Computed values

GdYO2 [P63/mmc] by DFT-r2SCAN -> states at the Fermi level 0.070 per eV per atom
monoclinic Rh3IrZn [C2/m] by DFT-r2SCAN -> states at the Fermi level 0.98 per eV per atom
PrPtSi [I41md] by DFT-r2SCAN -> states at the Fermi level 0.67 per eV per atom
monoclinic VCr3Mn2 [Cm] by DFT-r2SCAN -> states at the Fermi level 0.79 per eV per atom